{"formula": "ZnTe", "sg": "P6_222", "xc": "PET-OMAD-S (machine-learned potential)", "softest optical mode frequency at q = 0 (negative if unstable) [cm-1]": 46.80}
{"formula": "TaNbCN", "sg": "Pmm2", "case": "uniaxial [010] strain of +2%", "xc": "SCAN", "cell volume per atom [A^3/atom]": 11.3}
{"formula": "In4N3As", "sg": "Amm2", "xc": "LDA", "D(E) averaged from about 0.2 eV below to about 0.2 eV above EF [states/eV per atom]": 0.117}
{"formula": "LiAlO2", "sg": "P41212", "case": "-0.8% biaxial strain in the (001) plane", "experimental value": "unstrained LiAlO2 (γ, P41212): refractive index = 1.6197 (single crystal, at 633 nm, in the basal plane)", "xc": "PBEsol", "softest optical mode frequency at q = 0 (negative if unstable) [cm-1]": 121.0, "average ε∞": 2.786, "n_avg (long-wavelength limit, mean over directions)": 1.669, "linear birefringence (e-ray index minus o-ray index)": -0.019}
{"formula": "ZnSiN2", "sg": "P3m1", "xc": "PBEsol", "electron effective mass m* [m₀]": 0.21}
{"formula": "CCr2", "sg": "P-3m1", "xc": "PBEsol", "calculated band gap [eV]": 0.00}
{"formula": "WN", "sg": "F-43m", "xc": "vdW-DF-cx", "remark": "doubtful", "Fermi velocity averaged over the Fermi surface [10⁵ m/s]": 4.638}
{"formula": "MoAl4", "sg": "Immm", "case": "at a pressure of 2 GPa", "xc": "PET-OMat-S (machine-learned potential)", "cell volume per atom [A^3/atom]": 17.6}
{"formula": "GdYSb2", "sg": "R-3m", "xc": "PET-OMat-S (machine-learned potential)", "formation enthalpy [eV atom⁻¹]": -1.17}
{"formula": "Sn2Sc2Se5", "sg": "Cm", "xc": "r2SCAN", "electron effective mass m* [m₀]": 0.86}
{"formula": "InAl3N4", "sg": "P-6m2", "xc": "HSE06@PBE", "calculated band gap [eV]": 3.21}
{"formula": "ordered Hf0.5Ti0.5S3", "case": "sheet, biaxially strained in plane by -2%", "xc": "HSE06", "calculated direct gap Eg,dir [eV]": 1.226}
{"formula": "TaVRe", "sg": "Imma", "case": "+2% strain along [001], no Poisson relaxation", "xc": "r2SCAN", "calculated band gap [eV]": 0.00}
{"formula": "PrMnSb", "sg": "Pnma", "xc": "PBE", "length of lattice vector a [angstrom]": 7.706, "lattice constant b [angstrom]": 4.478, "c-axis length [angstrom]": 8.429}
{"formula": "GeSSe", "sg": "P3m1", "xc": "PET-MAD-S 1.6+D3(BJ) (machine-learned potential)", "remark": "without LO-TO splitting", "highest-frequency Γ mode without LO–TO splitting [cm-1]": 364}
{"formula": "Ba2Zr2Se3Te3", "sg": "P-6m2", "xc": "PBEsol", "formation enthalpy [eV atom⁻¹]": -1.40}